At the EAM (force field) level, CoNiAl2 intermetallic [P4/mmm, no. 123] (+2% isotropic strain within the (001) plane) shows a strain energy E_s of 6.708 meV atom⁻¹ and an average in-plane stress (tensile positive) of 4.673 GPa.
According to LAK, LaYAl2O6 [P4/mmm] (remark: doubtful) has a hole effective mass (harmonic mean over directions) of 0.889 m0.
At the HSE06 level, indium aluminum antimonide (InAl4Sb5) [R3m, no. 160] shows a computed minimum direct energy gap of 1.593 eV.
According to PBEsol, SbGaS2Te [Imm2, no. 44] (under an applied pressure of 4 GPa) has a cell volume per atom of 25.0 Å³/atom.